We ran diffusion Monte Carlo on cohesion (with LDA's fixed nodes, against r²SCAN) on Be$_{13}$Si$_3$B$_6$C$_2$ (I$\bar{4}$3m) and found that its DMC correction to E$_{coh}$ is -0.34 eV per atom. When HfCo$_3$(01$\bar{1}$2) (R$\bar{3}$m) is calculated with DFT (r2SCAN), the surface energy γ is 2.4 J m⁻².